With HSEsol, we obtain for hafnium tantalum silicide (HfTaSi) (I4/mmm) a N(E) within ~0.2 eV of EF of 0.326 states/eV per atom.
With r²SCAN+SOC, we obtain for the (001) surface of Nb-W-Mo compound Nb3WMo8 (Immm) (9.5 Å thick layer) a N(E) within ~0.2 eV of EF of 0.783 states/eV per atom.
With DFT-PBEsol, we obtain for the Ag-Cu compound Ag2Cu5 (R-3m) a N(E) within ~0.2 eV of EF of 0.289 states/eV per atom, a shear modulus (VRH average) of 45.86 GPa, a Young's modulus (Voigt–Reuss–Hill average) of 124.6 GPa, an elastic stiffness coefficient c11 of 226.2 GPa, an elastic stiffness coefficient c12 of 116.0 GPa and an elastic stiffness coefficient c13 of 100.1 GPa.
With DFT-HSE06, we obtain for the (001) surface of rhodium indium selenide (Rh4InSe8) (F-43m) (10.5 Å thick layer) a N(E) within ~0.2 eV of EF of 0.332 states/eV per atom.
Calculations on the (100) surface of tungsten nickel phosphide (W2NiP3) (C2/m) (6.1 Å thick layer) with r²SCAN+SOC yield a N(E) within ~0.2 eV of EF of 0.711 states/eV per atom.
With DFT-HSE06, we obtain for tantalum tungsten nitride (TaWN2) (Cmc21) a N(E) within ~0.2 eV of EF of 0.377 states/eV per atom.
Calculations on the (10-11) surface of hexagonal close-packed Al (19.6 Å thick layer) with r²SCAN+D3(BJ)-ATM yield a N(E) within ~0.2 eV of EF of 0.374 states/eV per atom.
Calculations on the (110) surface of Sc-Zr-Ag compound Sc2Zr2Ag (I4/mmm) (9.0 Å thick layer) with DFT-r2SCAN yield a N(E) within ~0.2 eV of EF of 1.343 states/eV per atom.
With DFT (LDA), we obtain for the (010) surface of lanthanum aluminum silicide (La2AlSi) (Pmc21) (18.2 Å thick layer) a N(E) within ~0.2 eV of EF of 1.078 states/eV per atom.
With DFT-PBEsol, we obtain for the (11-20) surface of magnesium hafnium arsenide (MgHfAs2) (R-3m) (9.5 Å thick layer) a N(E) within ~0.2 eV of EF of 0.320 states/eV per atom.
Calculations on the (100) surface of Ru-Ir-Co compound Ru2Ir3Co2 (C2/m) (13.0 Å thick layer) with vdW-DF2 yield a N(E) within ~0.2 eV of EF of 1.316 states/eV per atom, a spin polarization near the Fermi level of -11.53 % and a largest atomic spin magnetic moment of 1.681 Bohr magnetons.
With DFT-PBEsol, we obtain for the (001) surface of Ta5W6Mo (Immm) (6.8 Å film) a N(E) within ~0.2 eV of EF of 0.982 states/eV per atom.
With DFT-r2SCAN, we obtain for the (110) surface of Ca-La-Pt compound CaLa3Pt2 (Pmc21) (13.0 Å thick layer) a N(E) within ~0.2 eV of EF of 0.936 states/eV per atom.
With DFT-PBEsol, we obtain for the (010) surface of hafnium tungsten iridium oxide (Hf2WIrO8) (Cmm2) (10.2 Å thick layer) a N(E) within ~0.2 eV of EF of 0.191 states/eV per atom.
With HSE03, we obtain for the (11-20) surface of Cr-Rh compound CrRh3 (P-6m2) (8.0 Å thick layer) a N(E) within ~0.2 eV of EF of 0.812 states/eV per atom.
Calculations on the (110) surface of Y-Sc-Pt compound YScPt2 (Fm-3m) (7.1 Å thick layer) with optB88-vdW yield a N(E) within ~0.2 eV of EF of 0.675 states/eV per atom.